DFT results

We ran HSE06 ΔSCF on r²SCAN+rVV10 geometries on a C atom (in CH3; bonded to 3 H, and to Si of the surface) of reacted AlMe2Cl (split into CH3AlBrCl (with Br from the slab, with no bond to the surface) and CH3 (on Si)) on Si(100)-(2×1) with the dangling bond of every dimer atom saturated by one Br (at a coverage of 0.85/nm²) (remark: its lab check passed, but had no case like this; other products may be lower) and found that its C 1s BE (vs. E_vac of the adsorbate-free surface, one-point calibration to experiment) is 288.67 eV. When C_O in hexagonal La2O3 (net spin moment: 1 μB for charge -1, 0 μB for charge -2) is calculated with HISS (remark: such values missed their lab check), the vertical emission energy for radiative electron capture at charge state -1 is 0.76 eV and the optical ionization energy (vertical) for electron detrapping from charge -2 is 2.29 eV. We ran HISS on Tc_Ti in rutile O2Ti (space group No. 136) (net spin moment: 2 μB for charge +1, 3 μB for charge 0) (remark: depends on the cell's size) and found that its configuration-coordinate difference ΔQ between the q = +1 and q = 0 equilibrium geometries is 2.02 amu^½ Å and its maximum ionic displacement between the +1 and 0 charge states is 0.11 angstrom. We ran r²SCAN + Landauer transport on Mg substituting for Cu at the Σ5 (310)[001] symmetric tilt grain boundary in θ-CuAl2 (with 2.2 solute atoms per square nanometre) (remark: this method missed its lab check on pure metals' clean boundaries; may include another fault beside the boundary; may not be converged) and found that its impurity-induced excess boundary resistance (resistance × area) is 0.087 fΩ m², its Sharvin-corrected specific resistance is 0.589 fΩ m², its mean electron reflection probability is 35.3 % and its Landauer conductance per unit cross-sectional area is 0.5985 ×10¹⁵ S/m². We ran DFT-HSE06 on the F-decorated V_O near the interface between the (100) face of orthorhombic Hf0.5Zr0.5O2 and amorphous SiO2 (1.8 Å beyond interface 1, inside orthorhombic Hf0.5Zr0.5O2) (remark: one site in one model) and found that its total spin moment in charge state -1 is 0.00 Bohr magnetons, its nearest-neighbor distance of the F atom, to Hf, charge state -1 is 2.095 angstrom and its partial charge of the fluorine atom from intrinsic atomic orbitals, charge state -1 is -0.49 e. When polar orthorhombic HfO2 (space group 29) with cation-site Ba at 6.25% and compensating O vacancies on 3.12% of the O sublattice ((001) thin film, in-plane biaxial strain -2%, one Hf30Ba2O62 quasirandom supercell, homogeneous ferroelectric switching along the Pbcm path in which O²⁻ penetrates the cation planes) is calculated with HSE06 on r²SCAN+rVV10 geometries (remark: not checked against measurements), the energy barrier to polarisation reversal, ΔE_b is 139.2 meV per formula unit. When a Zn atom (bonded to 4 O; 3.51 Å from the defect) at an O vacancy holding two H (charge 0; as two H on metals; the missing O was bonded to 1 In and 3 Zn; nearest metals Zn at 1.8 Å, In at 1.9 Å, Zn at 2.0 Å, Zn at 3.2 Å and Zn at 3.2 Å) in low-density amorphous InGaZnO4 (4.75 g/cm³) is calculated with DFT-r2SCAN (remark: not checked against measurements; a learned potential made the glass; includes a lasting rearrangement of the glass; with the core hole its sign may differ), the Zn 1s binding energy shift in the initial-state approximation, relative to the Zn mean in the pristine film is -0.23 eV and the initial-state Zn 1s core-level binding energy shift relative to the same atom in the defect-free structure is -0.03 eV. When Si2Cl6 adsorbed on bare Si0.5Ge0.5(100), with buckled dimers (p(2×2)) (coverage 0.82 per nm², reacted: split into Si2Cl5 (on Ge) and Cl (on Si), 1 Si-Cl bond opened) is calculated with r²SCAN+rVV10 (remark: this method missed its lab check; one random arrangement of the alloy; other products may be lower), the adsorption energy of the reacted state relative to the gas-phase molecule (negative if exothermic) is -2.45 eV.